Sr<sub>3</sub>Bi<sub>2</sub> [R-3c] | MACE-MPA-0 (machine-learned potential) | elastic constant C44: 7.34 GPa | Poisson's ratio (Hill average): 0.389 | longitudinal speed of sound in a polycrystal: 2.498 km/s | transverse speed of sound in a polycrystal: 1.063 km/s | elastic Debye temperature: 99.60 K
RhCo<sub>5</sub>Ni [R3m] | PET-OMat-S (machine-learned potential) | elastic constant C44: 87.52 GPa | Poisson's ratio (Hill average): 0.214 | longitudinal speed of sound in a polycrystal: 5.486 km/s | transverse speed of sound in a polycrystal: 3.310 km/s | elastic Debye temperature: 483.6 K
Y<sub>2</sub>Sb<sub>4</sub>O<sub>8</sub>BrCl [I4/mmm] | SevenNet-0 (machine-learned potential) | elastic constant C44: 12.58 GPa | highest zone-centre vibration of the computed cell: 534.4 cm⁻¹ | Poisson's ratio (Hill average): 0.303 | longitudinal speed of sound in a polycrystal: 4.198 km/s | transverse speed of sound in a polycrystal: 2.232 km/s | elastic Debye temperature: 292.2 K
InGaF6 [R-3] | PET-MAD-S 1.6 (machine-learned potential) | elastic constant C44: 53.00 GPa | Poisson's ratio (Hill average): 0.122 | longitudinal speed of sound in a polycrystal: 4.030 km/s | transverse speed of sound in a polycrystal: 2.643 km/s | elastic Debye temperature: 367.9 K
Ti<sub>3</sub>Mo<sub>3</sub>Al<sub>2</sub> [R32] | EAM (force field) | elastic constant C44: 76.29 GPa | Poisson's ratio (Hill average): 0.326 | longitudinal speed of sound in a polycrystal: 6.154 km/s | transverse speed of sound in a polycrystal: 3.129 km/s | elastic Debye temperature: 404.4 K
V<sub>7</sub>Pt [I4/mmm] | MACE-MPA-0 (machine-learned potential) | elastic constant C44: 58.25 GPa | Poisson's ratio (Hill average): 0.366 | longitudinal speed of sound in a polycrystal: 5.917 km/s | transverse speed of sound in a polycrystal: 2.721 km/s | elastic Debye temperature: 382.8 K
Mg<sub>4</sub>RhNi [I422] | MACE-MPA-0 (machine-learned potential) | elastic constant C44: 28.43 GPa | Poisson's ratio (Hill average): 0.298 | longitudinal speed of sound in a polycrystal: 4.884 km/s | transverse speed of sound in a polycrystal: 2.619 km/s | elastic Debye temperature: 331.5 K
RbNa<sub>2</sub>SbO<sub>4</sub> [I-42m] | MACE-MPA-0 (machine-learned potential) | elastic constant C44: 19.55 GPa | Poisson's ratio (Hill average): 0.293 | longitudinal speed of sound in a polycrystal: 3.949 km/s | transverse speed of sound in a polycrystal: 2.137 km/s | elastic Debye temperature: 271.4 K